{"compound": "isolated neutral Ar–Ni atom pair", "system": "collision: head-on, energy: CM frame, electronic state: lowest found", "method": "scalar-relativistic MP2", "remark": "not checked against measurements; far from CCSD(T), as second order isn't enough", "minimum interatomic separation R_min in a collision at 3 eV [angstrom]": 1.533, "minimum interatomic separation R_min in a collision at 10 eV [angstrom]": 1.358}
{"compound": "Si(111), with one H on each top Si atom", "system": "etch step (*Si)GeBr3 + HCl(g) → *SiH + GeBr3Cl(g) (HCl breaking the last Ge-Si back bond), 1.15 nm² cell", "method": "RPBE//r2SCAN+rVV10", "remark": "not checked against measurements", "initial-state adsorption energy Ead (negative for binding) [eV]": 0.03, "energy of reaction for infinitely separated reactants and products [eV]": -0.42, "energy of reaction from infinitely separated reactants to surface-bound products prior to desorption [eV]": -0.36, "energy required to desorb the volatile reaction product [eV]": -0.07}